Computed values

LaAuCd2 (space group Cmcm), Mössbauer hyperfine parameters of 197Au | r²SCAN | QS(Au): 2.85 mm/s | Vzz at the Au nucleus: 26.8 ×10²¹ V/m² | asymmetry parameter η of the Au EFG tensor: 0.06
Sr3Ir2C (space group C2/c) | r²SCAN | Vzz at the Ir nucleus: -38.7 ×10²¹ V/m² | asymmetry parameter η of the Ir EFG tensor: 0.36 | magnitude of e²qQ/h at the Ir site: 763 MHz | highest zero-field quadrupole resonance frequency of the Ir nuclei: 390 MHz
Ni2Rh4Cu3 (space group C2/m) | r2SCAN + spin-orbit coupling | nickel orbital moment m_orb for the [−0.97 0 1] spin direction: 0.066 Bohr magnetons
I4/mmm Bi2O2Se(101)/Pnma BaH2(100) | r2SCAN+rVV10 with HSE06 band edges | conduction band offset Ec(Bi2O2Se) − Ec(BaH2): -2.37 eV
monoclinic barium orthotitanate, Sm substitutional on Ba (SmBa), site 4e at 0.03 -0.0 0.3, in the growth that favours it most | r2SCAN with HSE06 band edges | formation energy for EF in the middle of the band gap: -0.61 eV
CaMg14Cu (space group Amm2) | r²SCAN | number of electrons per f.u. not assigned to any atom: 0.33
Nb4MnRu3 (space group P4/mmm) | r²SCAN | critical temperature for antiferromagnetic order: 77 K | mean-field estimate of the ordering temperature: 99 K | Curie–Weiss θ: 53 K | bandwidth of spin-wave excitations: 78 meV
Fe2Ni6Au (space group C2/m) | r2SCAN + spin-orbit coupling | MAE per unit volume: 0.32 MJ/m³ | magnetic anisotropy energy (MAE): 0.026 meV per magnetic atom | magnetocrystalline anisotropy field μ₀H_A: 0.71 T | magnetic hardness parameter √(K/(μ₀M_s²)): 0.55 | theoretical maximum energy product: 263 kJ/m³
SrCa7Mn6Al2O20 (space group P1) | r²SCAN | Curie–Weiss θ: -225 K
I-42d ZnGeP2(101) on top of I-42d CuGaS2(101), coincidence cell 2 | r2SCAN+rVV10 | dipole at the interface: -0.31 eV
Zr5CoPt2 (space group Pbam) | r²SCAN | Vzz at the Pt nucleus: 26.7 ×10²¹ V/m² | asymmetry parameter η of the Pt EFG tensor: 0.72
Pnma Cs2S(001)/Pna21 BiInO3(100) | r2SCAN+rVV10 with HSE06 band edges (remark: this method missed its lab check) | conduction band offset Ec(Cs2S) − Ec(BiInO3): 0.46 eV